Calculated properties

We ran the Bethe-Salpeter equation for an X-ray absorption spectrum (on r2SCAN's bands) on (SOF3)(BF4) (R3m) and found that its cross-section at the first peak of the S K edge by the Bethe-Salpeter equation is 1.29 Mb.
When (SF3)(BF4) (P23) is calculated with the Bethe-Salpeter equation for an X-ray absorption spectrum (on r2SCAN's bands), the cross-section at the first peak of the S K edge by the Bethe-Salpeter equation is 1.47 Mb.
We ran the Bethe-Salpeter equation for an X-ray absorption spectrum (on r2SCAN's bands) on SiS2F12 (R-3) and found that its cross-section at the first peak of the S K edge by the Bethe-Salpeter equation is 1.54 Mb.
We ran the Bethe-Salpeter equation for an X-ray absorption spectrum (on r2SCAN's bands) on sulfur tetrafluoride (SF4) (Fdd2) and found that its cross-section at the first peak of the S K edge by the Bethe-Salpeter equation is 0.69 Mb.